First-principles data

Within harmonic transition-state theory on RPBE//rev-vdW-DF2, CCCHCHCHCHCHO* + O* → CCCHCHCHCHCO* + OH* on Cu(111) is found to have a log10 k_fwd (s⁻¹ per site, unit coverages) at 200 °C of 1.9, a log10 k_fwd (s⁻¹ per site, unit coverages) at 300 °C of 3.9, a log10 k_fwd (s⁻¹ per site, unit coverages) at 400 °C of 5.4 and a lg(k_rev/s⁻¹) at 300 °C, site-normalised, unit coverages of -2.5.
Within harmonic transition-state theory on RPBE//rev-vdW-DF2, the reaction cyclo[C(CHCH3)CHCHCHCH]* → cyclo[C(CHCH2)CHCHCHCH]* + H* on Rh(211) is found to have a lg(k_fwd/s⁻¹) at 200 °C of 9.0, a lg(k_fwd/s⁻¹) at 300 °C of 9.6, a lg(k_fwd/s⁻¹) at 400 °C of 10.0, a lg(k_rev/s⁻¹) at 300 °C, site-normalised, unit coverages of 5.8 and a reactive sticking coefficient at 300 °C (log10) of 0.0.
the reaction CHCHCCHCHO* + O* → CCHCCHCHO* + OH* on Ru(0001) was studied in harmonic transition-state theory on optB88-vdW//rev-vdW-DF2 (remark: the same calculation in rev-vdW-DF2 missed its lab check on barriers), where its log10 k_fwd (s⁻¹ per site, unit coverages) at 200 °C equals -1.4, its log10 k_fwd (s⁻¹ per site, unit coverages) at 300 °C equals 1.2, its log10 k_fwd (s⁻¹ per site, unit coverages) at 400 °C equals 3.0 and its lg(k_rev/s⁻¹) at 300 °C, site-normalised, unit coverages equals 4.9.
the reaction BF* → B* + F* on Mo(111) was studied in harmonic transition-state theory on r2SCAN+rVV10//rev-vdW-DF2 (remark: the same calculation in rev-vdW-DF2 missed its lab check on barriers), where its lg(k_fwd/s⁻¹) at 200 °C equals 4.9, its lg(k_fwd/s⁻¹) at 300 °C equals 6.1, its lg(k_fwd/s⁻¹) at 400 °C equals 7.0 and its lg(k_rev/s⁻¹) at 300 °C, site-normalised, unit coverages equals 4.5.
Within harmonic transition-state theory on rev-vdW-DF2, *CH3CCHCCH3 → *CH3CCHCCH2 + *H on RuAl(100) (Al-terminated) (remark: this method missed its lab check on barriers) is found to have a lg(k_fwd/s⁻¹) at 200 °C of 0.5, a lg(k_fwd/s⁻¹) at 300 °C of 2.5, a lg(k_fwd/s⁻¹) at 400 °C of 4.0 and a lg(k_rev/s⁻¹) at 300 °C, site-normalised, unit coverages of 4.8.
the reaction SiFI* → SiF* + I* on Si-terminated C54-TiSi2(111) was studied in harmonic transition-state theory on RPBE//rev-vdW-DF2 (remark: the saddle has no imaginary mode on a rigid slab), where its lg(k_fwd/s⁻¹) at 200 °C equals 6.5, its lg(k_fwd/s⁻¹) at 300 °C equals 7.6, its lg(k_fwd/s⁻¹) at 400 °C equals 8.3 and its lg(k_rev/s⁻¹) at 300 °C, site-normalised, unit coverages equals 8.2.
bond scission in SiCl2CH3* yielding SiClCH3* + Cl* on hexagonal MoSi2(10-11) terminated by Si atoms was studied in harmonic transition-state theory on rev-vdW-DF2 (remark: this method missed its lab check on barriers), where its lg(k_fwd/s⁻¹) at 200 °C equals 10.6, its lg(k_fwd/s⁻¹) at 300 °C equals 10.9, its lg(k_fwd/s⁻¹) at 400 °C equals 11.1 and its lg(k_rev/s⁻¹) at 300 °C, site-normalised, unit coverages equals 4.9.
Within harmonic transition-state theory on rev-vdW-DF2, the reaction Ir(acac)(CO)2* → Ir(CH3C(O)CC(CH3)O)(CO)2* + H* on Ir(111) precovered with 5.0 O per nm² (1.61 nm² cell, acac: acetylacetonate) (remark: this method missed its lab check on clean surfaces' barriers) is found to have a lg(k_fwd/s⁻¹) at 200 °C of 0.0, a lg(k_fwd/s⁻¹) at 300 °C of 2.2, a lg(k_fwd/s⁻¹) at 400 °C of 3.7, a lg(k_rev/s⁻¹) at 300 °C, site-normalised, unit coverages of 0.1 and a common logarithm of the reaction probability per surface collision from the gas phase at 300 °C, layer blocking not included of 0.0.